DFT results

Σ11 (77-1)/(-5-57)[1-10] asymmetric tilt grain boundary in diamond-cubic C
functional: DFT (r2SCAN)
remark: not checked against measurements; a lower structure may exist
W_sep (to plain, relaxed crystal faces): 7.04 J m⁻²

Σ53 (950)[001] symmetric tilt grain boundary in bcc W
functional: DFT (r2SCAN)
remark: not checked against measurements
W_sep (to plain, relaxed crystal faces): 5.04 J m⁻²
ideal work of cleavage of the bulk crystal on the GB planes: 7.95 J m⁻²

Σ83(735)[11-2] symmetric tilt grain boundary in fcc aluminum
functional: DFT (r2SCAN)
remark: not checked against measurements
W_sep (to plain, relaxed crystal faces): 1.47 J m⁻²
ideal work of cleavage of the bulk crystal on the GB planes: 2.14 J m⁻²

Σ33 (225)[1-10] symmetric tilt grain boundary in diamond-cubic Si
functional: DFT (r2SCAN)
remark: not checked against measurements
W_sep (to plain, relaxed crystal faces): 2.63 J m⁻²
ideal work of cleavage of the bulk crystal on the GB planes: 3.41 J m⁻²

(10-12) twin interface in MoP (WC type)
functional: DFT (r2SCAN)
remark: not checked against measurements
W_sep (to plain, relaxed crystal faces): 3.71 J m⁻²
ideal work of cleavage of the bulk crystal on the GB planes: 5.07 J m⁻²

(411) twin boundary in rutile SnO2
functional: DFT (r2SCAN)
remark: not checked against measurements; a lower structure may exist
W_sep (to plain, relaxed crystal faces): 1.62 J m⁻²

(40-41) twin interface in TaN (WC type)
functional: DFT (r2SCAN)
remark: not checked against measurements; a lower structure may exist
W_sep (to plain, relaxed crystal faces): 3.46 J m⁻²

BCC Nb asymmetric tilt GB (Σ3, GB planes (552)/(112), tilt axis [1-10])
functional: DFT (r2SCAN)
remark: not checked against measurements
W_sep (to plain, relaxed crystal faces): 3.73 J m⁻²
ideal work of cleavage of the bulk crystal on the GB planes: 4.97 J m⁻²